{"formula": "Ti2GaC MAX phase (10-10) surface", "case": "13.2 Å film", "xc": "r2SCAN+rVV10+SOC", "remark": "doubtful: it includes the strain energy of another functional's geometry", "specific surface energy [J m-2]": 3.0}
{"formula": "Ag3Al (001) surface", "sg": "C2/c, no. 15", "case": "4.7 Å film", "xc": "EAM (force field)", "specific surface energy [J m-2]": 1.0}
{"formula": "Sc2AsSe", "sg": "R-3m", "case": "(11-20) surface, 5.7 Å film", "xc": "DFT-PBEsol", "specific surface energy [J m-2]": 1.3}
{"formula": "BaSrCa2Sb2O (100) surface", "sg": "I4mm, no. 107", "case": "9.6 Å film", "xc": "r2SCAN+rVV10", "specific surface energy [J m-2]": 1.0}
{"formula": "SrCuInSe3", "sg": "P21/m", "case": "(001) surface, 17.0 Å film", "xc": "MACE-MPA-0 (machine-learned potential)", "specific surface energy [J m-2]": 0.3}
{"formula": "YAgS2 (11-20) surface", "sg": "P3m1, no. 156", "case": "10.0 Å film", "xc": "DFT-r2SCAN", "specific surface energy [J m-2]": 0.7}
{"formula": "Ga4BP5 (11-20) surface", "sg": "R3m, no. 160", "case": "5.6 Å film", "xc": "DFT-HSE06", "specific surface energy [J m-2]": 0.7}
{"formula": "Rb2TlBr3", "sg": "Immm", "case": "(001) surface, 14.3 Å film", "xc": "DFT-HSE06", "specific surface energy [J m-2]": 0.2}
{"formula": "CoAl12 (001) surface", "sg": "Im-3, no. 204", "case": "7.4 Å film", "xc": "MACE-MPA-0 (machine-learned potential)", "specific surface energy [J m-2]": 1.0}
{"formula": "InSnI3 (11-20) surface", "sg": "R-3, no. 148", "case": "8.0 Å film", "xc": "SCAN", "remark": "doubtful: it includes the strain energy of another functional's geometry", "specific surface energy [J m-2]": 0.1}
{"formula": "MnAg3Se4 (100) surface", "sg": "I-42m, no. 121", "case": "5.8 Å film", "xc": "MACE-MPA-0 (machine-learned potential)", "specific surface energy [J m-2]": 0.2}
{"formula": "BaCaCdPAs", "sg": "Cmc21", "case": "(010) surface, 8.6 Å film", "xc": "DFT (LDA)", "remark": "doubtful: it includes the strain energy of another functional's geometry", "specific surface energy [J m-2]": 0.8}
{"formula": "MgZnO2", "sg": "P4/nmm", "case": "(100) surface, 9.0 Å film", "xc": "SevenNet-0 (machine-learned potential)", "specific surface energy [J m-2]": 1.8}
{"formula": "AgIn8 (101) surface", "sg": "I4/mmm, no. 139", "case": "8.2 Å film", "xc": "BLYP", "remark": "doubtful: it includes the strain energy of another functional's geometry", "specific surface energy [J m-2]": 0.1}
{"formula": "CdNiF4 (100) surface", "sg": "Cmmm, no. 65", "case": "10.4 Å film", "xc": "PET-OMat-S (machine-learned potential)", "specific surface energy [J m-2]": 0.6}
{"formula": "La5In3 (101) surface", "sg": "I4/mcm, no. 140", "case": "13.8 Å film", "xc": "r2SCAN+SOC", "remark": "doubtful: it includes the strain energy of another functional's geometry", "specific surface energy [J m-2]": 0.8}